tetragonal Ti2SrEuO6 (I-42m, no. 121), at 6 GPa
functional: DFT (PBEsol)
ΔV/V: -2.964 %

trirutile TiLi2F6, at 3 GPa
functional: DFT (PBEsol)
ΔV/V: -4.748 %

rhombohedral CuCo3Mo3 (R3m, no. 160), at 8 GPa
functional: DFT (PBEsol)
ΔV/V: -3.222 %

trigonal PtSnNbS6 (P3m1, no. 156), at 1 GPa
functional: r2SCAN+rVV10
ΔV/V: -2.706 %